As measured, ZnTe (sphalerite, F-43m) has a band gap of 2.25 eV (at Γ). ZnTe (P4_2/mnm) was studied in GGA-PBEsol, where its calculated direct gap E_g,dir equals 1.341 eV.
NbSTe (F-43m) (with the lattice vectors of PtSTe) was studied in r²SCAN, where its calculated band-gap energy equals 0.00 eV.
Within GGA-PBEsol, BaPd2S4 (P2_1/m) is found to have an effective mass of electrons of 1.02 mₑ.
Within r²SCAN, Co2In3 (P-3m1) is found to have a net magnetic moment μ of 0.44 μB/atom.